Within PBEsol on r2SCAN geometries, dissolved Sc in NbSi2 (P6222) (rich limits set by the pure elements or spontaneous vacancies, ignoring other compounds) (remark: the same calculation in r2SCAN missed its lab check; this route is in doubt) is found to have an equilibrium activation energy for diffusion by the Nb vacancy mechanism, relative to its most stable site (Nb-rich limit) of 8.75 eV and an equilibrium activation energy for diffusion by the Nb vacancy mechanism, relative to its most stable site (Si-rich limit) of 6.78 eV.